Simulation summary

* (0001) surface of α-quartz (SiO2) with 9.7 geminal silanol groups per nm², C atom (in C12H33N4Zr; bonded to 3 H and C; C-C 1.52 Å; one of 3 alike) of reacted Zr(NEtMe)4 (turned into C12H33N4Zr (with H from the slab, on O)), adsorbed at an areal density of 0.70/nm²: PBEsol ΔSCF on r2SCAN+rVV10 geometries (remark: not checked against measurements; other products may be lower) ΔBE(C 1s) relative to the C bonded to 3 H and C in gaseous tetrakis(ethylmethylamino)zirconium -0.08 eV
* bare Al(111) surface, C atom (in C11H10Co2O5; bonded to H, C and 2 Co) of the adsorbed product of the step CCTBA → CO* + C11H10Co2O5* (CCTBA dissociates at its Co-C bond), adsorbed at an areal density of 0.91/nm²: r2SCAN ΔSCF on r2SCAN+rVV10 geometries (remark: not checked against measurements; the product may have lower forms; a charge-transfer final state, so the main line may lie higher) core-level C 1s binding-energy shift (relative to C bonded to H, C and 2 Co in gaseous CCTBA, after adding the adsorbate-free surface's work function) -1.88 eV, final-state (screening) part of the C 1s shift (relative to C bonded to H, C and 2 Co in gaseous CCTBA, after adding the adsorbate-free surface's work function) -1.91 eV
* bare Ru(0001), C atom (bonded to O and 2 C; one of 3 alike) of intact adsorbed Ru(acac)3, coverage 0.63 per nm²: r2SCAN ΔSCF on r2SCAN+rVV10 geometries (remark: not checked against measurements; partly dissociated, with a bond stretched by over 18%) shift in C 1s core ionisation energy (binding energy plus adsorbate-free surface work function) relative to carbon attached to 4 H in CH4 gas 0.20 eV, C 1s binding-energy shift excluding final-state relaxation, with the pre-adsorption surface work function added (reference: C bonded to 4 H in gas-phase CH4) 4.46 eV, final-state (FS) term of the C 1s CLS (ref. C bound to 4 H in CH4 gas, adsorbate-free surface WF added) -4.26 eV
* beta-Si3N4 (10-10) (clean surface), C atom (bonded to O, and to 2 N of the surface) of intact adsorbed CO, adsorbed at an areal density of 0.76/nm²: PBEsol ΔSCF on r2SCAN+rVV10 geometries (remark: not checked against measurements; a bond of the surface opens; less sure, as electrons probably drifted into a level that the hole pulls down) ΔBE(C 1s) vs. C bonded to O in CO(g) -2.83 eV
* clean AlN(10-10) slab, C atom (in C6H16NSi; bonded to 3 H and C; C-C 1.53 Å) of reacted SiH3(NiPr2) (split into C6H16NSi (on Al and N) and H (on Al)), adsorbed at an areal density of 1.08/nm²: r2SCAN ΔSCF on r2SCAN+rVV10 geometries (remark: not checked against measurements; other products may be lower) C 1s binding energy minus that of C bonded to 3 H and C in gaseous SiH3(NiPr2) -0.30 eV, initial-state C 1s binding energy shift with respect to C bound to 3 H and another C in gaseous SiH3(NiPr2) 0.84 eV, ΔBE_final-state(C 1s) vs. C bonded to 3 H and C in SiH3(NiPr2)(g) -1.14 eV
* bare monoclinic HfO2(001), C atom (in C4F4; bonded to F and 2 C) of reacted hexafluorobutadiene (split into C4F4 (on Hf and O) and 2 × F (on Hf)), coverage 0.95 per nm²: r2SCAN ΔSCF on r2SCAN+rVV10 geometries (remark: not checked against measurements; the surface is metastable, as it has a lower form; other products may be lower; less sure, as electrons probably drifted into a level that the hole pulls down) C 1s XPS binding-energy shift vs. the C with 2 C and F neighbors in gas-phase C4F6 -1.03 eV, final-state (screening) part of the C 1s shift (relative to C bonded to 2 C and F in gaseous C4F6) -1.70 eV
* bare TiN(100), C atom (in C11H10Co2O5; bonded to O and 2 Co) of the adsorbed product of the step CCTBA → CO* + C11H10Co2O5* (CCTBA dissociates at its Co-C bond), coverage 0.86 per nm²: RPBE ΔSCF on r2SCAN+rVV10 geometries (remark: not checked against measurements; the product may have lower forms) core-level C 1s binding-energy shift (relative to C bonded to O and Co in gaseous CCTBA, a mean over 6 such atoms, after adding the adsorbate-free surface's work function) -4.42 eV
* hydroxylated monoclinic ZrO2(-111), with 4.5 bridging OH per nm², C atom (bonded to 3 F and C) of intact adsorbed CF3COOH, coverage 0.75 per nm²: HSE06 ΔSCF on r2SCAN+rVV10 geometries (remark: not checked against measurements; at best metastable, as a reacted form is lower; a bond of the surface opens) C 1s binding energy minus that of C bonded to 3 F and C in gaseous CF3COOH -2.35 eV
* Ir(111)-(2×2) with 0.25 ML of O in fcc sites, C atom (bonded to H and C, and to O of the surface) of intact adsorbed C2H2, adsorbed at an areal density of 0.98/nm²: RPBE ΔSCF on r2SCAN+rVV10 geometries (remark: not checked against measurements; a bond of the surface opens) C 1s CLS (ref. C bonded to H and C in gaseous C2H2, work function of the adsorbate-free surface added) -0.83 eV
* bare Mo(110) surface, C atom (bonded to 3 H and N; one of 8 alike) of intact adsorbed Zr(NMe2)4, adsorbed at an areal density of 0.89/nm²: PBEsol ΔSCF on r2SCAN+rVV10 geometries (remark: not checked against measurements) core-level C 1s binding-energy shift (relative to C bonded to 3 H and N in gaseous Zr(NMe2)4, a mean over 8 such atoms, after adding the adsorbate-free surface's work function) -0.61 eV
* bare wurtzite ZnO(10-10), C atom (in C6H18N3Sn; bonded to 3 H and N; one of 6 alike) of the adsorbed product of the step Sn(NMe2)4 → Sn(NMe2)3* + NMe2*, coverage 0.75 per nm²: r2SCAN ΔSCF on r2SCAN+rVV10 geometries (remark: not checked against measurements; the product may have lower forms) C 1s core-level shift relative to C bonded to 3 H and N in gas-phase Sn(NMe2)4 0.36 eV, initial-state C 1s binding-energy shift vs. C bound to 3 H and N in gas-phase TDMASn 1.33 eV, relaxation contribution to the C 1s BE shift relative to C bonded to 3 H and N in the free Sn(NMe2)4 molecule -0.97 eV
* clean (100) facet of the cubic polymorph of TaN (distorted structure), C atom (bonded to 3 H and Pt; C-Pt 2.03 Å) of intact adsorbed Pt(MeCp)Me3, adsorbed at an areal density of 0.65/nm²: PBEsol ΔSCF on r2SCAN+rVV10 geometries (remark: not checked against measurements; the thin slab distorts; the surface is metastable, as it has a lower form; partly dissociated, with a bond stretched by over 18%; the slab is probably too thin, so it may be 0.4 eV off) C 1s XPS chemical shift vs. C bonded to 3 H and Pt in gas-phase (MeCp)PtMe3 (adsorbate-free surface work function added) -1.35 eV